Task: estimate the r²SCAN+rVV10 result for NaCrSnSe<sub>4</sub> [No. 6].
Answer: E(VB) − E(VB−1) in the spin channel of the valence-band maximum 0.01 eV

Q: What does r2SCAN give for CaAc2RhO6 [P21/c]?
A: The effective density of states at the valence band edge at 300 K is 4.2e+20 cm⁻³, the E(VB) − E(VB−1) in the spin channel of the valence-band maximum is 0.00 eV and the separation of the valence-band edges of the two spin channels is 0.22 eV.

Task: estimate the r²SCAN + spin-orbit coupling result for ordered Ba<sub>1.5</sub>Ca<sub>0.5</sub>TcN<sub>3</sub> [No. 164].
Answer: valence-band spin splitting 0.00 meV, k-linear spin-splitting coefficient of the valence band 0.00 eV Å, energy separation of the spin-split conduction bands 0.00 meV and spin-splitting strength α in the conduction band 0.00 eV Å

Q: What does r²SCAN+rVV10 give for BiNiIn<sub>2</sub>S<sub>6</sub> [No. 11]?
A: The shear modulus G is 18.4 GPa, the modulus of elasticity is 47.8 GPa, the transverse contraction ratio is 0.30, the density ρ is 4.80 g/cm3, the B is 37.9 GPa and the universal anisotropy index (5G_V/G<sub>R</sub> + K<sub>V</sub>/K<sub>R</sub> − 6) is 1.4.

Task: estimate the r²SCAN+rVV10 result for Cs<sub>3</sub>Pb<sub>2</sub>CeS<sub>6</sub> [No. 12].
Answer: average volume per atom 30.6 A^3/atom

Task: estimate the r²SCAN+rVV10 result for C16H28N2O5S [P1].
Answer: formation energy -0.25 eV per atom

Q: What does r2SCAN give for Cu<sub>3</sub>Au<sub>3</sub>Ga<sub>2</sub> [No. 155]?
A: The N_3d(E<sub>F</sub>) of Cu in states/(eV·Cu atom) is 0.090, the N_5d(E<sub>F</sub>) of Au in states/(eV·Au atom) is 0.079, the N_4s(E<sub>F</sub>) of Ga in states/(eV·Ga atom) is 0.080 and the N_4p(E<sub>F</sub>) of Ga in states/(eV·Ga atom) is 0.40.

Q: What does r2SCAN give for Na<sub>3</sub>Tl<sub>3</sub>IrO<sub>8</sub> [No. 166]?
A: The per-atom electron population of the occupied O(2p) states is 4.9 and the centroid of the occupied O 2p PDOS (E<sub>F</sub> = 0) is -3.35 eV.